Calculated properties

Formula & Symmetry & System & Theory & Remark & Result \\
\hline
a-In–Ga–Zn–O with cation ratio In:Ga:Zn = 2:2:1 & - & O atom (bonded to 1 In, 1 Ga and 1 Zn at 1.83 to 2.11 Å), no defects, quench #8 & LAK on r²SCAN geometries & such values missed their lab check; a learned potential made the glass & C_Q (e²qQ/h) of ¹⁷O 3.05 MHz \\
a-In–Ga–Zn–O with cation ratio In:Ga:Zn = 3:1:2 & - & In atom (with a share of the trapped electrons; neighbours O at 2.15, 2.16, 2.23, 2.27 and 2.30 Å; nearest metal In at 2.96 Å; 4.3 Å from the defect) at interstitial H (charge -1; as a hydroxyl; nearest metals In at 2.7 Å, In at 2.8 Å, In at 2.8 Å, Ga at 2.9 Å and Zn at 3.3 Å) & r2SCAN & not checked against measurements; a learned potential made the glass; it may ionize in a larger cell; metals trap two of the electrons, and in HSE06 such forms are almost never as stable as charge +1; without the cell's charged background, about 0.2 eV higher per unit of positive charge; with the core hole its sign may differ & initial-state indium 1s core-electron binding energy minus its mean value in the film without defects -0.23 eV; In 1s binding energy shift without final-state effects, relative to the same atom in the absence of the defect 0.28 eV \\
substitutional nitrogen impurity (N_O) in amorphous InGaZnO$_{4}$ prepared by melt quenching at 3 K/ps & - & O site originally coordinated by Zn (1.97 Å) and three In (2.10, 2.27 and 2.45 Å) & HSE06 & a learned potential made the glass; not checked against measurements, and a related check on crystals missed; one site in one model & (1−/1+) transition level above the valence band 1.74 eV \\
amorphous In-Zn oxide (In:Zn = 2:1) & - & In atom (with a share of the trapped electrons; neighbours O at 2.13, 2.17, 2.29 and 2.42 Å; nearest metal Zn at 2.65 Å; 2.53 Å from the defect) at interstitial H (charge -1; as a hydroxyl; nearest metals In at 2.5 Å, Zn at 2.6 Å, In at 2.7 Å, In at 2.9 Å and In at 2.9 Å) & LAK ΔSCF on r²SCAN geometries & not checked against measurements; a learned potential made the glass; it may ionize in a larger cell; metals trap two of the electrons, and in HSE06 such forms are almost never as stable as charge +1; includes a lasting rearrangement of the glass; without the cell's charged background, about 0.2 eV higher per unit of positive charge & core-electron binding energy shift ΔCEBE of In 3d from the In mean in the defect-free film -0.30 eV \\
gas-phase protolysis Ir(EtCp)(chd) + N2H4 → Ir(NH2NH)(chd) + EtCpH & - & EtCpH: 1-ethylcyclopentadiene, chd: 1,3-cyclohexadiene & ωB97X-D3(BJ) & - & ΔS‡(298 K, 1 bar) relative to separated reactants on the singlet surface -162.4 J/(mol K); ZPE correction to the singlet barrier height measured from the isolated reactants -10.3 kJ/mol \\
gas-phase reaction Al(EtCp)Cl2 → Al(EtCp)Cl + Cl & - & - & PBE0-D3(BJ) & not checked against measurements & reaction enthalpy at 298 K 464.0 kJ/mol; ΔS$_{reaction}$ (T = 298 K, P = 1 bar) 139 J/(mol K) \\
hexagonal wurtzite AlN containing indium on 25% of cation sites, arranged as whole columns along [0001] & - & fully relaxed Al$_{36}$In$_{12}$N$_{48}$ supercell, single-domain & r2SCAN & the same calculation in r2SCAN+rVV10 missed its lab check & 33 component of the piezoelectric strain tensor d 5.3 pm/V; 31 component of the piezoelectric strain tensor d -2.3 pm/V; 15 component of the piezoelectric strain tensor d -3.5 pm/V; d33,f piezo coefficient of a clamped thin film (c-axis direction) 3.90 pm/V \\
fluorinated m-ZrO$_{2}$(-111) with 18.0 F/nm² & - & reaction Zr* + 4 F* + 3 HCl(g) → Zr vacancy + ZrFCl3(g) + 3 HF(g) at a top Zr atom (originally bonded to already come out onto the surface, 6.4 Å from its site, and has 6 F), on a reconstructed surface, cell area 1.33 nm² & RPBE//r²SCAN+rVV10 & r2SCAN+rVV10 missed its lab check on which materials etch; the surface has many rebuilt forms, and lower ones may exist; the surface is metastable, as it has a lower form & overall ΔE per removed atom 1.62 eV \\
gas-phase ion-pair formation e⁻ + CoCp(CNMe) → CoCp⁺ + CNMe⁻ (as loosely held pieces) + e⁻ & - & CNMe: methyl isocyanide & ωB97M-V//ωB97X-D3(BJ) & not checked against measurements & thermodynamic energy threshold E$_{thr}$ at 0 K 8.81 eV \\
TiN & - & single-crystalline, specularity parameter p = 0, average over crystal orientations & PBEsol + a Boltzmann size-effect model & not checked against measurements; its bulk resistivity comes from a calculation that missed its lab check & resistivity at 295 K for a film thickness of 5 nm 19.6 μΩ·cm; resistivity at 295 K for a film thickness of 10 nm 16.5 μΩ·cm; resistivity at 295 K for a film thickness of 20 nm 15.0 μΩ·cm; resistivity at 295 K for a film thickness of 50 nm 14.2 μΩ·cm \\
amorphous Ga-Zn oxide (Ga:Zn = 1:1) & - & O atom (bonded to 3 Ga at 1.82 to 1.90 Å), defect-free, quenched sample 2 & HSE06 on r²SCAN geometries & such values missed their lab check; a learned potential made the glass & C_Q (e²qQ/h) of ¹⁷O 6.16 MHz \\
silicon (001) (clean, 2x1 reconstruction) & - & band of the symmetric Si-H stretch of SiH3 bonded to Ge (one mode per cell) at the reacting site after the step SiH4(g) → SiH3* + H* (at neighbouring atoms of two dimers in one row (bare Ge and bare Ge)), supercell cross-section 2.4 nm² & r²SCAN+rVV10 & not checked against measurements; this method's intensities are noisy on Si and Ge, and weak ones by twofold or more; the product may have lower forms & infrared intensity I$_{⊥}$ (per cell, field perpendicular to the surface plane) 20 km/mol \\
a-In–Ga–Zn–O with cation ratio In:Ga:Zn = 1:3:6 & - & O atom (bonded to 1 In, 1 Ga and 2 Zn; 3.43 Å from the defect) at an O vacancy holding one H (charge +1; as H on metal; the missing O was bonded to 2 Ga and 1 Zn; nearest metals Ga at 1.8 Å, Zn at 2.3 Å, Ga at 2.3 Å, Zn at 3.1 Å and Ga at 3.1 Å) & r2SCAN & not checked against measurements; a learned potential made the glass; without the cell's charged background, about 0.2 eV higher per unit of positive charge; with the core hole its sign may differ & initial-state oxygen 1s core-electron binding energy minus its mean value in the film without defects 0.37 eV; O 1s binding energy shift without final-state effects, relative to the same atom in the absence of the defect 0.01 eV \\
aqueous conversion of [Te(C6H5O7)(OH)4]⁻ (octahedral, singlet, ligand bound by 1 alcohol O and 1 carboxyl O, protonated at carboxyl O) to [TeO(C6H6O7)(OH)3]⁻ (octahedral, singlet, ligand bound by 1 alcohol O and 1 carboxyl O, protonated at carboxyl O ×2) & - & balanced by liquid water; ligand, in any protonation state: citrate & r²SCAN-D4/SMD//B3LYP-D4 with no outer waters & not checked against measurements & standard Gibbs free energy change at 25 °C 4.2 kJ/mol \\
bare W(110) slab & - & reaction [C2H5S]* + Hf(NMe2)4 → NMe2* + [C2H5S]Hf(NMe2)3 (Hf(NMe2)4 = tetrakis(dimethylamido)hafnium) at a full inhibitor layer of ethanethiol (bound by EtSH → C2H5S* + ½ H2; 6.1 per nm²), 1.48 nm² surface unit cell, gas-phase pressure of 10 Pa & transition-state theory on optB88-vdW//r²SCAN+rVV10 & not checked against measurements; from a constrained structure, not a true saddle; with estimated vibrations & base-10 logarithm of the unimolecular rate constant from the adsorbed state in s⁻¹ at 250 °C -42.0 \\
wurtzite GaN & P63mc & H migration by the interstitial mechanism, path: the lowest for long-range travel within one plane, charge +1 & HSE06 & a rival form or path lies close; not checked against measurements & migration volume (positive if pressure raises the barrier) -4.5 Å^3; biaxial strain sensitivity of the activation energy for migration, (001) plane, tension positive 92 meV/%; lowest (signed) strain coefficient of the migration energy among orientations, under uniaxial tension along [100] -5 meV/%; (∂E$_{m}$/∂ε)_max over orientations, uniaxial stress along [100], tension positive 104 meV/% \\
butanal adsorbed on dried amorphous SiO2, with strained, exposed Si and 1.4 free OH per nm² & - & molecularly adsorbed at 0.69 per nm² & ωB97M-V//r²SCAN+rVV10 & the same calculation in r2SCAN+rVV10 missed its lab check; one small patch, and a learned potential made the glass; the surface is metastable, as it has a lower form; at best metastable, as a reacted form is lower in r2SCAN+rVV10 & E$_{slab}$+ads − E$_{slab}$ − E$_{ads}$,free -1.26 eV \\
ferroelectric orthorhombic HfO$_{2}$ & - & F-for-O substitution (FO), charge 0, spin 1/2, on the O site with 3 Hf at a mean 2.10 Å, about C1 symmetry, nucleus: Hf with 6 O at 2.06 to 2.38 Å and 1 F at 2.19 Å, with the most spin & PBEsol on HSE06 geometries & hardly checked against measurements for such a metal; this charge is never the stable one; the electron may be partly the host's own; the orbital term is left out, and may be large; the isotropic part lacks core polarization & A$_{iso}$(¹⁷⁷Hf) 4.30 MHz; axial hyperfine constant b of hafnium-177 with A∥ = a + 2b 6.58 MHz \\
neutral V atom interacting with a neutral As atom in vacuum & - & lowest state found, head-on (180° c.m. scattering), c.m. energies & scalar-relativistic LDA & not checked against measurements & distance of closest approach r$_{0}$ at E = 1 eV 1.657 Å; distance of closest approach r$_{0}$ at E = 3 eV 1.597 Å; distance of closest approach r$_{0}$ at E = 10 eV 1.457 Å; distance of closest approach r$_{0}$ at E = 30 eV 1.254 Å; distance of closest approach r$_{0}$ at E = 100 eV 1.005 Å; distance of closest approach r$_{0}$ at E = 300 eV 0.769 Å \\
aqueous reaction with reactants H$_{2}$O$_{2}$ and GeH$_{2}$(GeH$_{3}$)$_{2}$ and products GeH$_{2}$(OOH)(GeH$_{3}$) and GeH$_{4}$ & - & 1 M undissociated species in pure water, implicit solvent only & ωB97M-V/C-PCM//B3LYP-D4 & checked against only a few measurements & Δ$_{r}$G(25 °C) 16.7 kJ/mol \\
Hf$_{0.5}$Zr$_{0.5}$O$_{2}$ in the tetragonal P42/nmc phase with 12.5% scandium and 12.5% niobium substitution on the cation sublattice & - & cell and ions relaxed to zero stress, single Hf$_{12}$Zr$_{12}$Sc$_{4}$Nb$_{4}$O$_{64}$ SQS cell & r²SCAN+rVV10 & - & effective coordination number of niobium 4.8; average bond length of Nb 1.950 Å; effective coordination number of oxygen 3.1; average bond length of O 2.115 Å \\
single Y atom on free-standing graphene with a six-atom vacancy (one ring removed) whose 6 edge atoms are substituted by O & - & adsorption configuration, supercell of 66 atoms excluding the adatom & r²SCAN+rVV10 & - & vacuum level on the atom's side minus Fermi level 3.18 eV \\
gas-phase reaction ZnH2 → ZnH + H & - & - & r²SCAN-D4//PBE0-D3(BJ) & - & bond-breaking enthalpy at 298 K 322.6 kJ/mol \\
4H-SiC & P63mc & N on C's site next to a vacancy of Si, 4H polytype, charge -1, spin 1, on the hexagonal site of C and the quasi-cubic site of Si, about Cs symmetry, nucleus: C with 4 Si at 1.87 to 1.90 Å, 2.95 Å from the atom with the most spin, mean of 2 alike & DD-PBE0 on HSE06 geometries & - & isotropic HFCC for ¹³C 5.92 MHz; dipolar part of the ¹³C hyperfine interaction, (A∥ − A$_{iso}$)/2 2.74 MHz; site spin magnetisation (Voronoi-cell integration) 0.046 electrons \\